DFT results

With TASK, we obtain for O_i near the SiO<sub>2</sub>/4H-SiC interface, polar (0001) and (000-1) faces (0.6 Å into the amorphous SiO2 from interface 2, the C face, (000-1), of 4H-SiC against SiO2, bonded to 1 C + 2 Si at charge +2, bonded to 2 Si at charge -2) (remark: one site in one model; a metastable level in HSE06; its depth differs with its charge; the same calculation in HSE06 missed its lab check) an E<sub>t</sub> − E<sub>v</sub> (+2/+1), 4H-SiC of 0.27 eV.